Simulation summary

Within PBE, SnRh$_2$Ir in #139 (uniaxial strain ε = +2.4% along [001]) is found to have a D(E) averaged from about 0.2 eV below to about 0.2 eV above E$_F$ of 1.261 states/eV per atom, an average electron speed at the Fermi level of 2.094 10⁵ m/s, an energy difference ΔE with respect to the unstrained lattice of 5.681 meV per atom and a longitudinal stress in uniaxial tension (+) or compression (−) of 4.875 GPa.

Within PBEsol, Fe3C in Cmcm (at 6 GPa) is found to have a D(E) averaged from about 0.2 eV below to about 0.2 eV above E$_F$ of 0.884 states/eV per atom, a degree of spin polarisation around E$_F$ of -9.76 % and a largest local magnetic moment (spin contribution) of 1.841 μ_B.

lutetium nickel borocarbide in #139 (biaxially strained by +3% in the (001) plane) was studied in PBEsol, where its D(E) averaged from about 0.2 eV below to about 0.2 eV above E$_F$ equals 0.437 states/eV per atom, its energy difference ΔE with respect to the unstrained lattice equals 15.92 meV per atom and its mean biaxial stress (tension positive) equals 7.757 GPa.

Within PW91, VTi$_3$C$_2$N$_2$ in #8 (biaxially strained by -2.4% in the (001) plane) is found to have a D(E) averaged from about 0.2 eV below to about 0.2 eV above E$_F$ of 0.427 states/eV per atom, an energy difference ΔE with respect to the unstrained lattice of 22.17 meV per atom and a mean biaxial stress (tension positive) of -15.91 GPa.

MnP-type nickel monosilicide was studied in WC, where its D(E) averaged from about 0.2 eV below to about 0.2 eV above E$_F$ equals 0.287 states/eV per atom.

Within WC, FeCrB$_2$ in #26 is found to have a D(E) averaged from about 0.2 eV below to about 0.2 eV above E$_F$ of 0.735 states/eV per atom, a degree of spin polarisation around E$_F$ of -10.91 % and a largest local magnetic moment (spin contribution) of 1.397 μ_B.

Within PBEsol, VWTa$_3$C$_5$ in #160 is found to have a D(E) averaged from about 0.2 eV below to about 0.2 eV above E$_F$ of 0.413 states/eV per atom.

NiMnBa$_2$O$_6$ in #123 (uniaxial strain ε = +1% along [110]) was studied in SCAN, where its D(E) averaged from about 0.2 eV below to about 0.2 eV above E$_F$ equals 0.695 states/eV per atom, its degree of spin polarisation around E$_F$ equals -65.86 % and its largest local magnetic moment (spin contribution) equals 2.614 μ_B.

Within PBEsol, TiTaSi in #216 is found to have a D(E) averaged from about 0.2 eV below to about 0.2 eV above E$_F$ of 1.088 states/eV per atom, an average electron speed at the Fermi level of 3.140 10⁵ m/s, a degree of spin polarisation around E$_F$ of -34.82 % and a largest local magnetic moment (spin contribution) of 1.023 μ_B.

manganese in #225 was studied in PBEsol, where its D(E) averaged from about 0.2 eV below to about 0.2 eV above E$_F$ equals 1.445 states/eV per atom, its average electron speed at the Fermi level equals 4.110 10⁵ m/s, its Voigt–Reuss–Hill shear modulus equals 141.5 GPa, its Young's modulus (Voigt–Reuss–Hill average) equals 368.8 GPa, its C11 equals 429.6 GPa and its C12 equals 252.4 GPa. When Mn (complex cubic, I-43m) is measured, the Young's modulus is 201 GPa. When Mn (α, complex cubic, I-43m) is measured, the shear modulus is 77.6 GPa.

Within PBEsol, MoFeCo3Cu3 in P-4m2 is found to have a D(E) averaged from about 0.2 eV below to about 0.2 eV above E$_F$ of 1.010 states/eV per atom, a degree of spin polarisation around E$_F$ of -32.64 % and a largest local magnetic moment (spin contribution) of 2.772 μ_B.

1T-platinum diselenide in #164 (biaxially strained by -1.5% in the (0001) plane) was studied in LDA+SOC, where its D(E) averaged from about 0.2 eV below to about 0.2 eV above E$_F$ equals 0.259 states/eV per atom.

Within PBEsol, Hf$_2$Pd in #225 is found to have a D(E) averaged from about 0.2 eV below to about 0.2 eV above E$_F$ of 1.410 states/eV per atom and an average electron speed at the Fermi level of 3.079 10⁵ m/s.

Within AM05, NaSb in #225 is found to have a D(E) averaged from about 0.2 eV below to about 0.2 eV above E$_F$ of 1.108 states/eV per atom and an average electron speed at the Fermi level of 5.047 10⁵ m/s.

Within WC, CsCl-type cobalt monosilicide in #221 is found to have a D(E) averaged from about 0.2 eV below to about 0.2 eV above E$_F$ of 0.857 states/eV per atom, an average electron speed at the Fermi level of 2.511 10⁵ m/s, a degree of spin polarisation around E$_F$ of -56.56 % and a largest local magnetic moment (spin contribution) of 0.576 μ_B.

Within LAK, Ta2Se5 in Cmmm (remark: doubtful: the average over energy may be far from the value at the Fermi level itself, and can even change the other way) is found to have a D(E) averaged from about 0.2 eV below to about 0.2 eV above E$_F$ of 0.559 states/eV per atom.